ZrO2:Ge (25 cat%) in the monoclinic P21/c phase, fully relaxed, single Zr24Ge8O64 SQS by HSE06 on r2SCAN+rVV10 geometries (remark: not checked against measurements; the monoclinic phase is strongly distorted) → calculated energy gap (counting any defect levels) 5.04 eV
CoSi2 (Fm-3m), Au interstitial by RPBE on r2SCAN geometries (remark: not checked against measurements; a lower, disordered structure isn't counted; it pushes an atom of Co off its site) → solution energy of Au relative to bulk Au 1.45 eV
gaseous Se(SH)2, name: bis(sulfanyl)selenium by ωB97M-V without VV10//ωB97X-D3(BJ) (remark: not checked against measurements) → static electronic polarizability (αxx + αyy + αzz)/3 11.0 Å^3
a bilayer of H-WSTe (Te-W-S from the bottom) on MoSe2 in AbA CbC stacking, sites lettered from the bottom, anions in capitals, strained to a common lattice by DFT (LDA) (remark: not checked against measurements) → absolute VBM position (referenced to the vacuum above) -6.052 eV, conduction band minimum relative to the top vacuum level -5.233 eV
Ti(C5Me5)(OMe)3 adsorbed on α-cristobalite SiO2(101) with 4.9 single silanols per nm², molecularly adsorbed at 0.61 per nm² by RPBE-D3//r2SCAN+rVV10 (remark: the same calculation in r2SCAN+rVV10 missed its lab check) → Ead (negative values indicate attraction to the surface) -1.13 eV
bare (0001) β-Si3N4, surface N atom (bonded to 2 Si, and to Si of the adsorbate; 0.2 Å below the adsorbate-free surface's top heavy atom) beside intact adsorbed SiCl4, areal coverage of 0.67 per square nanometer by HSE06 ΔSCF on r2SCAN+rVV10 geometries (remark: its lab check passed, but had no case like this; the surface is metastable, as it has a lower form; at best metastable, as a reacted form is lower) → N 1s XPS peak position on a binding-energy scale zeroed at the adsorbate-free surface's vacuum level and calibrated with one measured line 403.79 eV, ΔEB(N 1s) relative to the substrate line 1.14 eV
gas-phase ion-pair dissociation e⁻ + YH3 → YH2⁺ + H⁻ + e⁻ by CCSD(T)//ωB97X-D3(BJ) (remark: not checked against measurements) → thermochemical threshold Eth(0 K) 8.57 eV
wurtzite AlN alloyed with Mg and Zr at 16.7% and 16.7% of the cation sites, respectively, (0001)-oriented film at -3% biaxial strain, single Al32Mg8Zr8N48 special quasirandom structure by r2SCAN+rVV10 → V per cation 22.20 Å^3, c-to-a ratio 1.647, average internal structural parameter u 0.3778, σ∥ (mean in-plane stress, tensile positive) -10.8 GPa
wurtzite GaN, B dopant on a Ga site by DFT (r2SCAN) → Bader charge on B for defect charge state q = 0 2.20 e
TiN(100) (clean surface), reaction [C6H5N]H* + Ru(EtCp)(dmpd) → [C6H5N]Ru(EtCp)* + Hdmpd (Ru(EtCp)(dmpd) = (2,4-dimethylpentadienyl)(ethylcyclopentadienyl)ruthenium) at a full inhibitor layer of aniline (bound by aniline → C6H6N* + ½ H2; 4.5 per nm²), 1.78 nm² surface unit cell by optB88-vdW//r2SCAN+rVV10 (remark: not checked against measurements; from a constrained structure, not a true saddle) → ΔE‡ relative to the separated reactants 6.47 eV
YAG (Y3Al5O12) (Ia-3d), As dopant on an Al site, substitutional site 16a, coordination number 6 with O ligands, mean bond length at the site 1.92 Å by DD-RSH-CAM → minimum As–O interatomic distance in charge state +2 1.83 Å, distance of the As atom from the lattice site, charge +2 0.00 Å, minimum As–O interatomic distance in charge state 0 2.08 Å, distance of the As atom from the lattice site, charge 0 0.01 Å
Cl at the Ir/α-Al2O3 coincidence phase boundary, (111) plane of Ir against the Al-terminated (0001) plane of α-Al2O3, solute at an Ir site, 3.9 Å from the interface plane, 0.77 nm² of interface per solute atom, matching 3:1 surface unit cells, rotated 30°, Al2O3 at -1.1% and -1.1% strain by DFT (r2SCAN) (remark: not checked against measurements; an idealized interface, with no sites tried inside the Al2O3; the cell's two interfaces act on each other across the thin layer) → energy change on moving the solute from a substitutional site in bulk Ir to the segregation site -0.42 eV
amorphous Ga-Zn-O with Ga:Zn = 1:1, Ga atom (with a share of the trapped electrons; neighbours O at 1.87, 1.90 and 1.94 Å; nearest metal Ga at 2.38 Å; 2.24 Å from the defect) at interstitial H (charge -1; as a hydroxyl; nearest metals Ga at 2.2 Å, Ga at 2.4 Å, Zn at 2.4 Å, Zn at 2.6 Å and Zn at 2.7 Å) by DFT (r2SCAN) (remark: not checked against measurements; a learned potential made the glass; metals trap two of the electrons, and in HSE06 such forms are almost never as stable as charge +1; includes a lasting rearrangement of the glass; without the cell's charged background, about 0.2 eV higher per unit of positive charge; with the core hole its sign may differ) → initial-state chemical shift of the Ga 1s binding energy from its mean in the defect-free film 0.14 eV, change in the atom's initial-state Ga 1s binding energy on introducing the defect 0.35 eV
F/Cu(110) with 5.6 F atoms nm⁻² adsorbed on the originally clean surface, removal of one surface atom as Cu(g), surface unit cell of 0.72 nm² by rev-vdW-DF2//r2SCAN+rVV10 (remark: not checked against measurements; an upper bound) → removal energy of the most easily removed site found, with surface species providing any ligands 4.01 eV
diamond cubic Si (Fd-3m), pair made of the C interstitial and a substitutional Ga impurity, charge 0, C2v symmetry, local vibrational mode: the highest of 2 by HSE06 at r2SCAN's lattice → ω_harm (64-site cell, 1 k-point) 967 cm-1
O–Ar pair (neutral atoms, isolated), most stable electronic state found, E = 0 for the dissociated atoms by scalar-relativistic CCSD(T) (remark: not checked against measurements) → two-body interaction energy at 0.35 Å separation 958.1 eV, two-body interaction energy at 0.4 Å separation 694.1 eV, two-body interaction energy at 0.45 Å separation 521.4 eV, two-body interaction energy at 0.5 Å separation 401.0 eV, two-body interaction energy at 0.6 Å separation 234.8 eV, two-body interaction energy at 0.7 Å separation 132.1 eV